crystal & space group & method & remark & orientationally averaged effective hole mass (harmonic average) [m_0] \\
\hline
Be$_{2}$CdZn$_{2}$Se$_{5}$ & R3m, No. 160 & r²SCAN & - & 0.503 \\
lithium zinc orthophosphate (LiZnPO$_{4}$) & I$\bar{4}$, No. 82 & optB88-vdW+U & - & 2.878 \\
ordered Al$_{0.75}$Ga$_{0.25}$P$_{0.5}$As$_{0.25}$Sb$_{0.25}$ & Pmm2, No. 25 & r²SCAN & doubtful & 0.372 \\
Al5PAs4 & I-4 & r²SCAN & - & 0.288 \\
copper(II) niobate (CuNb$_{2}$O$_{6}$) & P$\bar{1}$, No. 2 & HSE06 & not the ground state; doubtful & 1.193 \\
Cs$_{2}$Li$_{2}$HfSe$_{4}$ & C222, No. 21 & LDA & - & 1.032 \\
ordered Zn$_{0.625}$Hg$_{0.375}$S & P3m1, No. 156 & WC & - & 0.355 \\
Rb2CaCl2I2 & I4/mmm & r²SCAN & - & 1.361 \\
RbAlSi & P63/mmc & PBEsol+SOC & doubtful: the gap is so narrow that the bands may be inverted & 0.251 \\
BiMoN3 & Cmcm & r²SCAN+SOC & - & 0.850 \\
Cd$_{2}$GaBiO$_{6}$ & R3, No. 146 & MS1 & - & 1.940 \\
Rb$_{2}$CaMgF$_{6}$ & Fm$\bar{3}$m, No. 225 & r²SCAN & doubtful & 3.325 \\